Computed values

An Ag_Rh center in Al3Cu2RhHf3 (P31m) (1 out of 6) was studied in DFT-PBEsol, where its substitution energy E_sub equals 1.83 eV.